Computed values

Y_Zr substitutional defect in amorphous ZrB2, unweighted average over sites / RPBE on r²SCAN geometries (remark: not checked against measurements; a learned potential made the glass; sites were chosen for an easy hop of the host's atom) / attractive interaction energy with a neighbouring Zr vacancy (negative if repulsive) 0.15 eV / vacancy exchange barrier with a neighboring Zr vacancy 0.95 eV / excess activation energy of vacancy-mediated hopping over Zr's own (hop barrier difference less vacancy binding) -0.67 eV